DFT results

- (110) Sc5ZrAu4 surface [P4/mmm, #123], 7.0 Å thin film: PBEsol computed electronic band gap 0.0 eV
- (10-11) hexagonal Y2O3 surface [P-3m1, #164], 5.5 Å thin film: r2SCAN+D3(BJ) computed electronic band gap 1.6 eV [measured: bulk Y2O3 (cubic, Ia-3): band gap = 5.6 eV]
- (110) V9Mo2 surface [C2/m, #12], 7.9 Å thin film: r²SCAN avg. NN distance r_NN 2.454 angstrom, film thickness (nucleus to nucleus) 6.960 angstrom, smallest interatomic separation 2.313 angstrom
- AuCu2InSn4 [P-3m1, #164], Pd atom occupying a Cu lattice site, 1/8 substitution: vdW-DF-cx DOS within ~0.4 eV of E_F 0.415 states/eV per atom
- AlSnS2 [R-3m, #166], neutral C interstitial, simulation box of 28 atoms: r²SCAN DOS within ~0.4 eV of E_F 0.127 states/eV per atom
- CsHgBrICl [P21/m, #11]: r2SCAN+D4 CBM effective mass 0.55 m_0
- (110) Nb4W5Mo surface [P4/mmm, #123], 9.0 Å thin film: r2SCAN+SOC electron work function 4.7 eV
- Sn4Si4CGe7 [Pm, #6], neutral Sn monovacancy (site 2 of 4), 32-atom supercell, elemental reference states: HSE06 (remark: doubtful: it includes the strain energy of another functional's geometry) ΔE_f 2.4 eV
- La2PtNiZn4 [Amm2, #38]: HSE06 heat of formation -0.6 eV/atom
- Ni6Cu5Al [Immm, #71], Cd atom occupying a Cu lattice site (site 3 of 3), 1/15 substitution: vdW-DF-cx DOS within ~0.4 eV of E_F 1.049 states/eV per atom
- (001) Mo4AlS8 surface [I-4m2, #119], 4.8 Å thin film: r2SCAN+D3(BJ) maximum site-projected spin moment 0.198 μ_B
- Nb4InTe4Se4 [F-43m, #216]: r2SCAN+D3(BJ)-ATM (remark: doubtful: it includes the strain energy of another functional's geometry) heat of formation -0.7 eV/atom
- (001) Ta2Al surface [I41/amd, #141], 12.9 Å thin film: HSE06 DOS within ~0.2 eV of E_F 0.439 states/eV per atom
- Hf2ZrC3 [I4/mmm], (110) surface, 6.9 Å film: MACE-MPA-0 (machine-learned potential) surface energy per unit area 2.0 J m⁻²
- Ti2MoSb [P4/mmm, #123]: optB88-vdW computed electronic band gap 0.0 eV
- YO [R-3m, #166], neutral Y monovacancy (14-fold site), simulation box of 28 atoms: HSE06 total spin magnetic moment of the cell 1 μ_B, maximum site-projected spin moment 0.073 μ_B
- Ir2HgO6 [P-31m, #162], neutral Ir monovacancy, simulation box of 27 atoms: SCAN (remark: doubtful: the cells may be in different spin or electronic states, so their differences needn't come from the stated change) DOS within ~0.4 eV of E_F 0.558 states/eV per atom, near-E_F spin polarization 5.76 %, total spin magnetic moment of the cell 1.248 μ_B, maximum site-projected spin moment 0.322 μ_B
- Sc5Si2Sb [Fmmm, #69]: HSE06 DOS within ~0.4 eV of E_F 0.884 states/eV per atom
- Sn3GeSi2 [Cm, #8], neutral Sn-on-Ge antisite (next to 1 Si and 3 Sn), 36-atom supercell, elemental reference states: optB88-vdW (remark: doubtful: it includes the strain energy of another functional's geometry) ΔE_f 0.4 eV
- CoAgCu [P2/m, #10]: HSE06 computed electronic band gap 0.0 eV
- CdSnO3 [R3c, #161]: MACE-MPA-0 (machine-learned potential) V/N 13 Å³ per atom
- Pb4S2TeSe, 2D form: LDA (remark: doubtful: it includes the strain energy of another functional's geometry) enthalpy of mixing from the two-dimensional end members Pb2SSe and Pb2STe of the same structure type 1.555 meV/atom
- (0001) Pt2Au surface [P-3m1, #164], 13.9 Å thin film: HSE06 computed electronic band gap 0.0 eV
- (11-20) CsTlTe surface [P3m1, #156], 9.9 Å thin film: PBEsol surface energy per unit area 0.2 J m⁻²